Calculated properties

When the (110) surface of Pb3SnTe4 (P4/mmm) is calculated with r²SCAN+rVV10, the specific surface energy is 0.3 J/m2.
We ran DFT-r2SCAN on the (021) surface of Ir2Hg2B (Cmcm) and found that its specific surface energy is 0.5 J/m2.
When the (001) surface of LiBaYTe3 (Cmcm) is calculated with r²SCAN+rVV10, the specific surface energy is 0.6 J/m2.
We ran DFT-r2SCAN on the (320) surface of CuGaO2 (Pna21) and found that its specific surface energy is 0.9 J/m2.
When the (100) surface of ZrNi3As2 (C2/m) (no spin) is calculated with r²SCAN+rVV10, the specific surface energy is 1.6 J/m2.
When ScSnH (20$\bar{2}$1) (P$\bar{6}$m2) is calculated with DFT-r2SCAN, the specific surface energy is 1.0 J/m2.
We ran DFT-r2SCAN on the (10-13) surface of LiNiSb2 (P-3m1) (no spin) and found that its specific surface energy is 0.6 J/m2.
When the (110) surface of Zr4HO (I41md) is calculated with DFT-r2SCAN, the specific surface energy is 1.8 J/m2.
When the (001) surface of Fe3Al3Ge2 (P-1) is calculated with DFT-r2SCAN, the specific surface energy is 1.2 J/m2.
We ran DFT-r2SCAN on the (010) surface of LaNi3B (Imma) (no spin) and found that its specific surface energy is 1.7 J/m2.
We ran DFT-r2SCAN on Ti$_{3}$Pd$_{5}$ (110) (P4/mmm) and found that its specific surface energy is 1.7 J/m2.
When K$_{2}$PdBr$_{4}$ (101) (P4/mmm) is calculated with r²SCAN+rVV10, the specific surface energy is 0.2 J/m2.
When double perovskite Ba$_{2}$CaIrO$_{6}$ (110) is calculated with DFT-r2SCAN, the specific surface energy is 1.1 J/m2.
When C$_{3}$AsN$_{3}$F$_{8}$ (111) (C2/c) is calculated with r²SCAN+rVV10 (remark: perhaps lowered by a distortion), the specific surface energy is 0.1 J/m2.
We ran DFT-r2SCAN on HfZr$_{2}$Mn$_{8}$Al (110) (Cm) and found that its specific surface energy is 1.9 J/m2.
We ran DFT-r2SCAN on Ta$_{11}$MoSi$_{24}$ (001) (C2) and found that its specific surface energy is 2.3 J/m2.